| crystal | symmetry | case | theory | result |
|---|---|---|---|---|
| Sb₂Se₃ | - | 2D slab, under an in-plane biaxial strain of +1% | PBE | mean nearest-neighbor separation 2.699 Å; vertical distance between the top and bottom atoms 5.782 Å; shortest Sb–neighbor distance in the first coordination shell 2.605 Å; longest Sb bond length in the first coordination shell 3.125 Å |
| Sn₄SSe₂Te | No. 6 | keeping the Ge₄SSe₂Te lattice | rev-vdW-DF2 | mean nearest-neighbor separation 2.718 Å; average Sn-site bond length (3 nearest neighbors) 2.767 Å |
| Na₂FBr | No. 166 | keeping the Na₂FCl lattice | PBEsol | mean nearest-neighbor separation 2.488 Å; average Br-site bond length (6 nearest neighbors) 2.772 Å |
| CoNi₃Ge₂Si₂ | No. 25 | [010] axis strained by -3.6%, remaining dimensions unchanged | r²SCAN | mean nearest-neighbor separation 2.325 Å; shortest Ni–neighbor distance in the first coordination shell 2.256 Å; longest Ni bond length in the first coordination shell 2.667 Å |
| NbS₂ | - | 2D slab | PBE | mean nearest-neighbor separation 2.483 Å; vertical distance between the top and bottom atoms 3.123 Å; cell length a 3.344 Å; average Nb-site bond length (6 nearest neighbors) 2.483 Å |
| ordered W₀.₅Mo₀.₅O₃ | No. 11 | [001] axis strained by -3%, remaining dimensions unchanged | rev-vdW-DF2 | mean nearest-neighbor separation 1.787 Å; shortest Mo–neighbor distance in the first coordination shell 1.684 Å; longest Mo bond length in the first coordination shell 2.102 Å |
| Ga₄TeSe₂S | No. 156 | - | PBE+D3(BJ) | mean nearest-neighbor separation 2.466 Å; cell length a 3.809 Å; unit cell dimension c 15.97 Å; average Ga-site bond length (4 nearest neighbors) 2.485 Å |
| Ni₂Cu₃Al₅ | No. 123 | [001], [100] shear strain component = +4.5% | PBE | mean nearest-neighbor separation 2.500 Å; shortest Al–neighbor distance in the first coordination shell 2.469 Å; longest Al bond length in the first coordination shell 3.082 Å |
| SnGeSeTe | Pmc21 | +2% biaxial strain in the (100) plane, other dimensions held | r2SCAN+rVV10 | mean nearest-neighbor separation 2.653 Å; shortest Se–neighbor distance in the first coordination shell 2.523 Å; longest Se bond length in the first coordination shell 2.783 Å |
| SnPbSSe | No. 156 | keeping the ZnPbSSe lattice | rev-vdW-DF2 | mean nearest-neighbor separation 2.623 Å; average Sn-site bond length (4 nearest neighbors) 2.667 Å |
| TaMoSe₄ | No. 6 | keeping the TaMoS₄ lattice | rev-vdW-DF2 | mean nearest-neighbor separation 2.523 Å; average Se-site bond length (3 nearest neighbors) 2.532 Å |
| wurtzite ZnS | P63mc | -3.6% uniaxial strain along [11-20], other dimensions held | PBEsol | mean nearest-neighbor separation 2.290 Å; shortest S–neighbor distance in the first coordination shell 2.290 Å; longest S bond length in the first coordination shell 2.299 Å |